DFT results

HSE06@PBE run on Sn₂OF₂ (space group C2/m, monoclinic), biaxial ε∥ = -1%, (001) plane finished: computed lowest direct band-gap energy E_dir = 3.347 eV
HSE06@PBE run on InBN₂ (space group R3m, rhombohedral), at 1 gigapascals finished: computed energy band gap = 1.90 eV
rev-vdW-DF2 run on Sn₄Si₃C (space group Pm, monoclinic) finished: average volume per atom = 23.0 Å^3/atom
PBEsol run on MgSO (space group R3m, rhombohedral), biaxial ε∥ = -0.8%, (0001) plane finished: average volume per atom = 14.3 Å^3/atom